ordered In0.5Ga0.5P in C2/m, #12 / DFT-LDA / electronic DOS in a window of about ±0.4 eV centered on the Fermi energy: 0.481 states/eV per atom
LaNiO3 in Imma / r²SCAN+rVV10 / electronic DOS in a window of about ±0.4 eV centered on the Fermi energy: 0.264 states/eV per atom
SnGeMoSiO6 in R3, #146 / r²SCAN+rVV10 / electronic DOS in a window of about ±0.4 eV centered on the Fermi energy: 0.291 states/eV per atom / spin polarisation near the Fermi level: 100 % / maximum phonon frequency at Γ (simulation cell): 708.6 cm-1 / maximum atom-resolved spin moment: 1.263 μB
CuRhAl2 in P4/mmm, #123 / r²SCAN+rVV10 / electronic DOS in a window of about ±0.4 eV centered on the Fermi energy: 0.346 states/eV per atom
NiAs-type AlAs in P63/mmc / AM05 (remark: doubtful) / electronic DOS in a window of about ±0.4 eV centered on the Fermi energy: 0.279 states/eV per atom
Y6Pd2LiHg3 in I4mm, #107 / r2SCAN meta-GGA / electronic DOS in a window of about ±0.4 eV centered on the Fermi energy: 0.652 states/eV per atom
TiAu2 in I4/mmm, #139 / r²SCAN+rVV10 / electronic DOS in a window of about ±0.4 eV centered on the Fermi energy: 0.498 states/eV per atom / spin polarisation near the Fermi level: 42.74 % / maximum atom-resolved spin moment: 0.451 μB
SrNiAgSi2 in F222 / HSE06 hybrid DFT / electronic DOS in a window of about ±0.4 eV centered on the Fermi energy: 0.394 states/eV per atom / maximum phonon frequency at Γ (simulation cell): 333.9 cm-1